DFT results

Within r2SCAN, CaIn2As2 in P63/mmc (elements: metals) is found to have a ΔE for the lowest-energy site swap of two unlike atoms of 1.98 eV.
Within r2SCAN, MgZn4Te5 in P3m1 is found to have a ΔE for the lowest-energy site swap of two unlike atoms of -0.05 eV.
LaCo2Ge2 in I4/mmm was studied in r2SCAN, where its ΔE for the lowest-energy site swap of two unlike atoms equals 2.12 eV.
Cu2MnIn in Fm-3m was studied in r2SCAN, where its ΔE for the lowest-energy site swap of two unlike atoms equals 0.67 eV.
Within r2SCAN, Ag2CuAsO4 in P1 is found to have a ΔE for the lowest-energy site swap of two unlike atoms of 0.58 eV.
Within r2SCAN, Sc2Co12P7 in P-6 is found to have a ΔE for the lowest-energy site swap of two unlike atoms of 2.49 eV.
Within r2SCAN, Fe3Ni12Ge in P4/mmm is found to have a ΔE for the lowest-energy site swap of two unlike atoms of 0.16 eV.
Within r2SCAN, Zr3Al in P6_3/mmc (elements: metals) is found to have a ΔE for the lowest-energy site swap of two unlike atoms of 1.30 eV.
Within r2SCAN, ordered Mg0.5Cd0.5O in R-3m is found to have a ΔE for the lowest-energy site swap of two unlike atoms of 0.44 eV.
Within r2SCAN, pyrite-type PtBi2 in Pa-3 is found to have a ΔE for the lowest-energy site swap of two unlike atoms of 2.24 eV.
UCuSb2 in P2_1/m was studied in r2SCAN (remark: another defect is cheaper), where its ΔE for the lowest-energy site swap of two unlike atoms equals 3.62 eV.
Within PBEsol, BaSrCuSi in R3m (elements: metals) is found to have a ΔE for the lowest-energy site swap of two unlike atoms of 0.05 eV.
chalcopyrite-type BeSiP2 was studied in HSE06, where its ΔE for the lowest-energy site swap of two unlike atoms equals 1.15 eV.
double perovskite Sr2LaBiO6 was studied in r2SCAN, where its ΔE for the lowest-energy site swap of two unlike atoms equals 0.23 eV.
Within r2SCAN, Y2Ni15Cu2 in R-3m is found to have a ΔE for the lowest-energy site swap of two unlike atoms of 0.08 eV.
Within r2SCAN, C14 HfFe2 is found to have a ΔE for the lowest-energy site swap of two unlike atoms of 2.11 eV.
Within r2SCAN, ZnGaPS in R3m is found to have a ΔE for the lowest-energy site swap of two unlike atoms of 0.72 eV.
Ca2CdSb2 in Pnma was studied in r2SCAN+rVV10, where its ΔE for the lowest-energy site swap of two unlike atoms equals 1.57 eV.
NiSnSe in P2_13 was studied in r2SCAN (remark: another defect is cheaper), where its ΔE for the lowest-energy site swap of two unlike atoms equals 3.35 eV.
WSn in P2_13 was studied in r2SCAN, where its ΔE for the lowest-energy site swap of two unlike atoms equals 0.44 eV.
FeCo4Al in C2/m was studied in r2SCAN, where its ΔE for the lowest-energy site swap of two unlike atoms equals -0.05 eV.
MnFe4 in Fmmm was studied in r2SCAN, where its ΔE for the lowest-energy site swap of two unlike atoms equals -0.12 eV.
Mn2Ni in Immm (elements: metals) was studied in r2SCAN, where its ΔE for the lowest-energy site swap of two unlike atoms equals 0.83 eV.
Within r2SCAN, Zr3WN6 in Cmc21 is found to have a ΔE for the lowest-energy site swap of two unlike atoms of 2.72 eV.
Co2InSn in Fm-3m was studied in r2SCAN, where its ΔE for the lowest-energy site swap of two unlike atoms equals -0.02 eV.
In2SnSe in I-42d was studied in r2SCAN+rVV10, where its ΔE for the lowest-energy site swap of two unlike atoms equals 0.81 eV.
Within r2SCAN+rVV10, beta-CsBiS2 is found to have a ΔE for the lowest-energy site swap of two unlike atoms of 1.81 eV.
ZnGa2Se4 in P-42m (elements: metals) was studied in r2SCAN, where its ΔE for the lowest-energy site swap of two unlike atoms equals 0.23 eV.
GdCoSn2 in Cmcm was studied in r2SCAN, where its ΔE for the lowest-energy site swap of two unlike atoms equals 2.03 eV.
Fe3Co in P4/mmm was studied in r2SCAN, where its ΔE for the lowest-energy site swap of two unlike atoms equals 0.00 eV.
Within r2SCAN, TiAlGe in Cmcm is found to have a ΔE for the lowest-energy site swap of two unlike atoms of 0.04 eV.
Within r2SCAN, TbRhSn in P-62m is found to have a ΔE for the lowest-energy site swap of two unlike atoms of 1.84 eV.